Calculated properties

At the DFT (r2SCAN) level, cobalt monoboride (CoB) (Pnma, #62) (biaxially strained by -1.6% in the (001) plane) shows a lowest optical phonon at the zone centre (negative if imaginary) of 216.6 cm⁻¹.
According to OFR2, Ti3Ru4Al (R-3m) (remark: doubtful: it includes the strain energy of another functional's geometry) has an energy of formation of -0.80 eV per atom.
At the DFT (r2SCAN) level, CaLaCu4 (Imm2, #44) shows a density of states within about 0.2 eV of the Fermi level of 0.541 states/eV per atom.
According to rVV10, LaFClI (R3m, #160) has a lowest optical phonon at the zone centre (negative if imaginary) of 76.79 cm⁻¹.